| Compound | Symmetry | System | Theory | Remark | Ionization potential [eV] |
|---|---|---|---|---|---|
| lanthanum vanadate(100) surface | P4/nbm | 11.5 Å thick layer | MS-B86bl | - | 6.88 |
| K2LiScCl6 | I4/m | (100) surface, 3.4 Å film | PBEsol | - | 6.48 |
| ZrTiS$_{2}$Se$_{2}$ | P2/m | freestanding sheet, 2 ML | r2SCAN+D3(BJ) | - | 5.81 |
| CaMgS2 | Cmcm | (001) surface, 8.2 Å film | rSCAN | - | 5.44 |
| AuAlS$_{2}$(101) surface | P4$_{2}$/m | 16.7 Å thick layer | PBEsol | - | 6.27 |
| Hf$_{3}$Ti$_{2}$S$_{10}$ | C2/m | freestanding sheet, 1 ML | r2SCAN+D3(BJ) | - | 6.46 |
| Bi$_{4}$S$_{3}$Se$_{3}$(010) surface | Pmc2$_{1}$ | 11.5 Å thick layer | HSE06 | - | 5.98 |
| MgBeSe$_{2}$(11-20) surface | P3m1 | 5.8 Å thick layer | PBE0@PBE | - | 6.87 |
| RbMgRhCl$_{6}$(11-20) surface | P312 | 9.4 Å thick layer | TM | - | 6.60 |
| HgPF6Br | P1 | sheet, 1 layer | PBEsol+D3 | doubtful | 9.83 |
| W3MoS8 | Pm | sheet, 2 layers | HSE06+D3(BJ) | doubtful | 5.78 |
| Cs$_{2}$Ni$_{3}$S$_{4}$(110) surface | Fmmm | 5.0 Å thick layer | PBEsol | doubtful: the cells may differ in a second way, such as a distortion that only some of them made, so their differences needn't come from the stated change | 3.00 |